DFT results

Q: What does r2SCAN+rVV10 give for monoclinic K5Re(CN)6 (C2/m, #12)?
A: The formation energy is -0.53 eV per atom.

Q: What does HSE06, on the structure from r2SCAN, of the electrons alone, at long wavelengths give for orthorhombic LiBrO3 (Pnma, #62)?
A: The birefringence in HSE06 is 0.176 and the refractive index in HSE06 is 1.743.

Q: What does r2SCAN+rVV10 give for triclinic ordered Cs0.5Rb1.5Te1.5S1.5 (P1, #1)?
A: The calculated band gap is 1.24 eV.

Task: estimate the Meep, on r2SCAN result for trigonal Re3ON (P-3m1, #164).
Answer: wire-grid extinction ratio at 365 nm 54.9 dB and wire-grid transmittance at 365 nm 59 %

Q: What does MPB, on r2SCAN with the gap of HSE06 give for triclinic Bi7Mg5SiB15O40 (P1, #1)?
A: The shortest wavelength at which a waveguide's dispersion is anomalous is 605 nm.

Task: estimate the r2SCAN+rVV10 result for cubic RhPdIn2 (Fm-3m, #225).
Answer: magnetic moment 0.00 μB per atom

Task: estimate the r2SCAN with the coupling to phonons result for hexagonal ScMoC2 (P63/mmc, #194) (spin-orbit: if heavy).
Answer: Sommerfeld coefficient γ in r2SCAN, with any correction for spin-orbit coupling 26.98 mJ/(mol K²)

Task: estimate the Boltzmann equation in r2SCAN, with S's mass set to 79 result for tetragonal CuHg2InS4 (I-42m, #121) (temperature: 300, mass of: S, mass: 79.0) (remark: without scattering by electrons).
Answer: lattice thermal conductivity along b at 300 K by the Boltzmann equation in r2SCAN, with one element's mass changed 1.57 W/(m K) and lattice thermal conductivity along c at 300 K by the Boltzmann equation in r2SCAN, with one element's mass changed 0.94 W/(m K)

Q: What does DFT-r2SCAN give for tetragonal TaW8 (I4/mmm, #139)?
A: The formation energy is -0.05 eV per atom.

Q: What does r2SCAN+rVV10 give for orthorhombic LiMg3Pd3GeSb2 (Imm2, #44)?
A: The density is 6.50 g/cm³, the energy above competing phases is 25 meV/atom, the cohesive energy is 3.62 eV/atom and the states at Fermi level is 0.36 per eV per atom.

Q: What does DFT-r2SCAN give for tetragonal TiSn2O4 (P42/mbc, #135)?
A: The formation energy is -2.20 eV per atom.

Task: estimate the r2SCAN+rVV10 result for orthorhombic Rb3CuAu3 (Cmcm, #63).
Answer: magnetic moment 0.00 μB per atom

Q: What does DFT-r2SCAN give for hexagonal PdTl (P63/mmc, #194)?
A: The formation energy is -0.21 eV per atom.

Task: estimate the r2SCAN+rVV10 result for a (100) slab of tetragonal LiAgPbSiS4 (I-4, #82).
Answer: surface energy 0.49 J/m²

Q: What does r2SCAN+U give for Pb2MoO4 (P21/c)?
A: The formation energy is -1.58 eV per atom.

Q: What does DFT-HSE06 give for tetragonal CdSbP (P41212, #92)?
A: The magnetic moment is 0.00 μB per atom.

Task: estimate the DFT-r2SCAN result for tetragonal Tc3O8 (P4/mmm, #123).
Answer: formation energy -1.36 eV per atom

Q: What does DFT-r2SCAN give for CoSbS (Pbca)?
A: The density is 7.01 g/cm³, the energy above competing phases is -7 meV/atom and the cohesive energy is 3.78 eV/atom.
Measurements on it find a density of 6.9 g/cm³ (paracostibite, natural mineral, measured density).

Q: What does DFT-r2SCAN give for trigonal Ti9O2N4 (P-3c1, #165)?
A: The ratio of the second-greatest to the greatest of the three principal plasma energies is 0.91, the share of sunlight that a flat surface absorbs is 46 %, the transmittance of daylight through a film 200 nm thick is 0.00 %, the plasmonic quality −ε1/ε2 at 555 nm is 0.00, the reflectance at 555 nm is 49 % and the contrast of the reflectance between polarisations at 555 nm is 4 points.

Q: What does DFT-r2SCAN give for monoclinic CaDy3Mn4B16 (Pm, #6)?
A: The volume is 9.6 Å³ per atom.

Task: estimate the r2SCAN, from the optical spectrum result for trigonal Sc2ZrN3 (P-3m1, #164).
Answer: plasma energy of the free electrons 4.92 eV

Q: What does DFT-r2SCAN give for orthorhombic ScZnGaGe (Pmmm, #47)?
A: The formation energy is -0.44 eV per atom.

Task: estimate the DFT-r2SCAN result for rhombohedral NiGeO3 (R-3, #148).
Answer: shear modulus 105 GPa and Young's modulus 271 GPa

Q: What does DFT-r2SCAN give for orthorhombic GeBrF (Pna21, #33)?
A: The shear modulus is 7 GPa and the Young's modulus is 16 GPa.

Task: estimate the DFT-HSE06 result for monoclinic LaTcO5 (Cc, #9).
Answer: calculated least direct gap 2.51 eV and calculated band gap with spin-orbit coupling 2.50 eV

Task: estimate the Boltzmann equation in PET-MAD, on a structure that the potential relaxed and DFT didn't result for trigonal ordered Cd0.5Zn0.5S (P3m1, #156) (temperature: 300).
Answer: share of the lattice thermal conductivity that is tunnelling between modes at 300 K by the Boltzmann equation in a learned potential 2.56 %, share of the heat-carrying phonons' scattering that is by four-phonon collisions at 300 K by the Boltzmann equation in a learned potential 20.3 %, free path beyond which half of the heat is carried at 300 K by the Boltzmann equation in a learned potential 77.4 nm, lattice thermal conductivity along a at 300 K by the Boltzmann equation in a learned potential 6.53 W/(m K), lattice thermal conductivity along b at 300 K by the Boltzmann equation in a learned potential 6.53 W/(m K) and lattice thermal conductivity along c at 300 K by the Boltzmann equation in a learned potential 5.55 W/(m K)

Q: What does DFT-r2SCAN give for a (3-2-12) slab of rhombohedral Ca3GeN3 (R-3, #148)?
A: The surface energy is 0.86 J/m².

Q: What does r2SCAN+rVV10 give for a (110) slab of monoclinic ordered Ga2Te1.75Se1.25 (Pm, #6)?
A: The surface energy is 0.43 J/m².

Q: What does DFT-r2SCAN give for trigonal CsCu3O2 (P-3m1, #164)?
A: The calculated band gap is 1.74 eV.

Q: What does DFT-r2SCAN give for YIn6HfO12 (R-3)?
A: The bulk modulus is 159 GPa.

Task: estimate the DFT-PBEsol result for cubic RhSi2 (Fm-3m, #225).
Answer: shear modulus 23 GPa and Young's modulus 65 GPa

Task: estimate the DFT-r2SCAN result for trigonal MgPb2 (P-3m1, #164).
Answer: magnetic moment 0.00 μB per atom